Crystal  Space group  Method  Result
Nb1 Ni1 Zn1  Pmma  DFT-r2SCAN  free-carrier plasma energy without interband screening 4.23 eV; unscreened plasma energy (minimum over polarisation directions) 1.89 eV; first (lowest) plasmon energy 15.75 eV; total solar absorptance of an opaque surface 39 %; fraction of daylight transmitted by a 10-nm-thick film 15 %; spectral extent of optical hyperbolicity 0.00 eV
Pr1 Zn3  Pnma  DFT-r2SCAN  free-carrier plasma energy without interband screening 3.20 eV; unscreened plasma energy (minimum over polarisation directions) 3.06 eV; first (lowest) plasmon energy 12.57 eV; localized surface plasmon resonance quality factor −ε_1/ε_2 at 633 nm 0.02; total solar absorptance of an opaque surface 41 %; fraction of daylight transmitted by a 10-nm-thick film 22 %
Pt4 Zr3  R-3  DFT-r2SCAN  free-carrier plasma energy without interband screening 2.68 eV; unscreened plasma energy (minimum over polarisation directions) 2.39 eV; first (lowest) plasmon energy 13.99 eV; total solar absorptance of an opaque surface 44 %; fraction of daylight transmitted by a 10-nm-thick film 24 %; spectral extent of optical hyperbolicity 0.00 eV
LiNb2O5  Cmcm  DFT-r2SCAN  free-carrier plasma energy without interband screening 1.90 eV; unscreened plasma energy (minimum over polarisation directions) 0.25 eV; first (lowest) plasmon energy 2.17 eV; energy width of the transparent range above the plasmon 2.83 eV; total solar absorptance of an opaque surface 64 %; fraction of daylight transmitted by a 10-nm-thick film 96 %
Hf6 Mo1 Pt1  I4/mmm  DFT-r2SCAN  free-carrier plasma energy without interband screening 3.51 eV; unscreened plasma energy (minimum over polarisation directions) 2.69 eV; first (lowest) plasmon energy 16.99 eV; total solar absorptance of an opaque surface 41 %; fraction of daylight transmitted by a 10-nm-thick film 23 %; spectral extent of optical hyperbolicity 0.00 eV
Au1 Cu2 Sr2  C2/m  DFT-r2SCAN  free-carrier plasma energy without interband screening 3.48 eV; unscreened plasma energy (minimum over polarisation directions) 3.20 eV; first (lowest) plasmon energy 6.36 eV; localized surface plasmon resonance quality factor −ε_1/ε_2 at 633 nm 0.50; total solar absorptance of an opaque surface 40 %; fraction of daylight transmitted by a 10-nm-thick film 41 %
Ag2 Au1 Mg1  F-43m  DFT-r2SCAN  free-carrier plasma energy without interband screening 8.54 eV; localized surface plasmon resonance quality factor −ε_1/ε_2 at 633 nm 6.0; total solar absorptance of an opaque surface 13 %; fraction of daylight transmitted by a 10-nm-thick film 51 %; avg. Im ε_inter for λ from 800 to 2500 nm 27
Au1 Ca2 In8  P4/mmm  DFT-r2SCAN  free-carrier plasma energy without interband screening 5.67 eV; unscreened plasma energy (minimum over polarisation directions) 4.91 eV; first (lowest) plasmon energy 11.49 eV; localized surface plasmon resonance quality factor −ε_1/ε_2 at 633 nm 1.1; total solar absorptance of an opaque surface 22 %; fraction of daylight transmitted by a 10-nm-thick film 20 %
Ga1 Ir1 Mg1 Ti1  F-43m  DFT-r2SCAN  free-carrier plasma energy without interband screening 2.27 eV; first (lowest) plasmon energy 15.36 eV; localized surface plasmon resonance quality factor −ε_1/ε_2 at 633 nm 0.29; total solar absorptance of an opaque surface 43 %; fraction of daylight transmitted by a 10-nm-thick film 28 %; avg. Im ε_inter for λ from 800 to 2500 nm 32
Nb1 Sn1 Ta14  Cmmm  DFT-r2SCAN  free-carrier plasma energy without interband screening 4.56 eV; unscreened plasma energy (minimum over polarisation directions) 3.63 eV; first (lowest) plasmon energy 21.15 eV; localized surface plasmon resonance quality factor −ε_1/ε_2 at 633 nm 0.31; total solar absorptance of an opaque surface 36 %; fraction of daylight transmitted by a 10-nm-thick film 30 %
B3 Co1 Ta1  Cmcm  DFT-r2SCAN  free-carrier plasma energy without interband screening 4.06 eV; unscreened plasma energy (minimum over polarisation directions) 3.48 eV; total solar absorptance of an opaque surface 42 %; fraction of daylight transmitted by a 10-nm-thick film 19 %; avg. Im ε_inter for λ from 800 to 2500 nm 37
Al4 Pt2 Ru1  R-3m  DFT-r2SCAN  free-carrier plasma energy without interband screening 4.89 eV; unscreened plasma energy (minimum over polarisation directions) 3.13 eV; first (lowest) plasmon energy 20.47 eV; total solar absorptance of an opaque surface 47 %; fraction of daylight transmitted by a 10-nm-thick film 26 %; spectral extent of optical hyperbolicity 0.00 eV
Au1 Ca2 Ga3 Pd4  P-4m2  DFT-r2SCAN  free-carrier plasma energy without interband screening 4.69 eV; unscreened plasma energy (minimum over polarisation directions) 4.61 eV; first (lowest) plasmon energy 10.67 eV; localized surface plasmon resonance quality factor −ε_1/ε_2 at 633 nm 0.85; total solar absorptance of an opaque surface 32 %; fraction of daylight transmitted by a 10-nm-thick film 36 %
MgFe6P4  P-6m2  DFT-r2SCAN  free-carrier plasma energy without interband screening 1.62 eV; first (lowest) plasmon energy 21.84 eV; total solar absorptance of an opaque surface 47 %; fraction of daylight transmitted by a 10-nm-thick film 25 %; avg. Im ε_inter for λ from 800 to 2500 nm 39
Al1 In3 Zr4  P4/mmm  DFT-r2SCAN  free-carrier plasma energy without interband screening 4.47 eV; unscreened plasma energy (minimum over polarisation directions) 2.57 eV; first (lowest) plasmon energy 14.66 eV; total solar absorptance of an opaque surface 46 %; fraction of daylight transmitted by a 10-nm-thick film 28 %; spectral extent of optical hyperbolicity 0.00 eV
Ca1 Ni1 Zn2  Cmcm  DFT-r2SCAN  free-carrier plasma energy without interband screening 4.86 eV; unscreened plasma energy (minimum over polarisation directions) 3.08 eV; first (lowest) plasmon energy 11.65 eV; localized surface plasmon resonance quality factor −ε_1/ε_2 at 633 nm 0.66; total solar absorptance of an opaque surface 33 %; fraction of daylight transmitted by a 10-nm-thick film 35 %